AM05 run on Ca6FeN5 (No. 193) finished: density of states within about 0.4 eV of the Fermi level = 0.268 states/eV per atom, spin polarisation near the Fermi level = 46.14 %, largest spin moment on one atom = 2.109 μB
r2SCAN meta-GGA run on Zr3InN2 (No. 194), C_N center, 1 of 12 replaced finished: density of states within about 0.4 eV of the Fermi level = 0.459 states/eV per atom
HSE12s run on Y8PSe4S3 (No. 166), neutral V_Y center (next to 3 S and 3 Se), 32-atom simulation cell finished: density of states within about 0.4 eV of the Fermi level = 0.309 states/eV per atom
DFT (PBEsol) run on fct CoPt, As_Co center, 1 of 16 replaced finished: density of states within about 0.4 eV of the Fermi level = 1.129 states/eV per atom, spin polarisation near the Fermi level = -57.36 %, largest spin moment on one atom = 1.902 μB
vdW-DF3-opt2 run on La2Cu2O5 (No. 55), Ca_La center, 1 of 8 replaced finished: density of states within about 0.4 eV of the Fermi level = 0.235 states/eV per atom
HSE06 hybrid DFT run on Ti3Mn8Ga (P3m1), Hf substituting for Ti (next to 12 Mn and 4 Ti), 1 in 9 (remark: doubtful: the cells may differ in a second way, such as a distortion that only some of them made, so their differences needn't come from the stated change) finished: density of states within about 0.4 eV of the Fermi level = 0.559 states/eV per atom
BEEF-vdW run on Ta4AlGe (No. 97) finished: density of states within about 0.4 eV of the Fermi level = 0.619 states/eV per atom
HSE06 hybrid DFT run on Nb2MoCu (No. 123) finished: density of states within about 0.4 eV of the Fermi level = 0.613 states/eV per atom
r2SCAN meta-GGA run on Ta4NbW11 (P-4m2), neutral W vacancy (site 3 of 7), 32-atom cell finished: density of states within about 0.4 eV of the Fermi level = 0.556 states/eV per atom
DFT (PBEsol) run on Ti6PdSb (No. 200), Mg_Ti center, 16.7% Mg substitution finished: density of states within about 0.4 eV of the Fermi level = 1.113 states/eV per atom
LAK run on AlB2-type MnB2 (No. 191), In_Mn center, 1 of 8 replaced finished: density of states within about 0.4 eV of the Fermi level = 0.226 states/eV per atom, spin polarisation near the Fermi level = -20.75 %, net spin moment of the cell = 3.17 μB, largest spin moment on one atom = 3.573 μB
LAK run on hcp Al finished: density of states within about 0.4 eV of the Fermi level = 0.380 states/eV per atom